First-principles data

Task: estimate the r2SCAN+D3(BJ) result for SnHfSSe₃ (Pm, monoclinic).
Answer: density 6.201 g/cm³, mean distance to the nearest neighbour 2.613 Å, lattice constant a 6.156 Å, lattice constant b 3.733 Å, lattice constant c 6.602 Å and β of the conventional cell 91.97 °

Task: estimate the LDA result for Mn₂RhGa (P4/mmm, tetragonal).
Answer: net moment 1.78 μB per atom